| Crystal | Symmetry | Theory | Resistivity–mean free path product along the worst axis [×10⁻¹⁶ Ω m²] |
|---|---|---|---|
| Y3RhIn3Ge2 | P-62m | DFT (r2SCAN) | 39.8 |
| hexagonal Sn6Nb6Sr | No. 191 | DFT (r2SCAN) | 49.0 |